First-principles data

Crystal; Space group; System; Theory; Remark; Result
Au2InSn; R3m; -; LDA; -; "density of states within about 0.2 eV of the Fermi level 0.369 states/eV per atom; mean Fermi velocity 10.50 10⁵ m/s"
Co3PtNi2(001); I41/amd; slab thickness = 10.5 Å; PBEsol; doubtful; spin polarisation near the Fermi level -78.73 %
ordered Al0.6In0.4As0.4Sb0.6; Cm; -; PBEsol; -; "hole mass (harmonic mean over directions) 0.106 m_e; energy of mixing from In5As2Sb3 and Al5As2Sb3 in the Cm structure 3.899 meV/atom"
LaInOSe2(101); P4/nmm; slab thickness = 7.8 Å; r²SCAN; -; surface energy 0.49 J/m2
SrAu2AgAl2; -; (11-20) slab, ~9 Å thick; mBEEF; -; density of states within about 0.2 eV of the Fermi level 0.474 states/eV per atom
CsPbI2Br; Cmc21; -; HSE06; -; calculated band gap 3.15 eV
Hf3ZrC4; P4/mmm; (110) surface, 9.2 Å film; r²SCAN; -; surface energy 1.86 J/m2
scheelite-type CaMoO4(001); I41/a; slab thickness = 5.7 Å; PBEsol; -; ionization energy 7.36 eV